Computed values

InOCl (#59); r2SCAN with spin-orbit coupling; spin splitting at the valence edge in r2SCAN 0.000 meV; Rashba coefficient of the valence edge in r2SCAN 0.00 eV Å; spin splitting at the conduction edge in r2SCAN 0.000 meV; Rashba coefficient of the conduction edge in r2SCAN 0.00 eV Å; valley splitting of the valence edge in r2SCAN 0.000 meV
Li3IrF6 (#146); r2SCAN with spin-orbit coupling; spin splitting at the valence edge in r2SCAN 10 meV; Rashba coefficient of the valence edge in r2SCAN 0.05 eV Å; spin splitting at the conduction edge in r2SCAN 13 meV; valley splitting of the valence edge in r2SCAN 0.000 meV
ThW2O8 (#87); r2SCAN with spin-orbit coupling; spin splitting at the valence edge in r2SCAN 0.000 meV; Rashba coefficient of the valence edge in r2SCAN 0.00 eV Å; spin splitting at the conduction edge in r2SCAN 0.000 meV; Rashba coefficient of the conduction edge in r2SCAN 0.00 eV Å; valley splitting of the valence edge in r2SCAN 0.000 meV